| crystal | system | functional | remark | O 1s XPS binding energy shift vs. the mean over O atoms in the defect-free film [eV] |
|---|---|---|---|---|
| amorphous InGaZnO4 of low density (4.75 g/cm³) | O atom (neighbours Zn at 1.87 Å (which has 4 O), Zn at 1.99 Å (4 O), Zn at 2.06 Å (5 O), In at 2.24 Å (5 O)), defect-free, quenched sample 3 | r2SCAN ΔSCF | not checked against measurements; a learned potential made the glass | -0.32 |